Simulation summary

NaLi2Rh3S6 [R-3] / DFT (PBEsol) / hole effective mass (harmonic mean over directions): 1.251 m0
NiAg8 [I4/mmm], +4.5% shear strain between [001] and [100] / PET-OMat-S (machine-learned potential) / ΔE vs. the undeformed cell: 4.225 meV atom⁻¹ / shear stress: 1.797 GPa
cubic Cs₂NaTiCl₆ [Fm-3m, No. 225], at 1.5 GPa / PBEsol+DMFT / computed band gap E_g: 1.08 eV
monoclinic C₆H₆INO [P2₁, No. 4], at 1 GPa / r²SCAN+D3(BJ) / atomic volume: 10.6 Å³/atom